Simulation summary

the RPA on formation and cohesion (on r²SCAN's orbitals) gives BaCu8P4 (I4/m) a formation energy by the RPA of -0.32 eV per atom and a cohesive energy by the RPA of 3.49 eV per atom.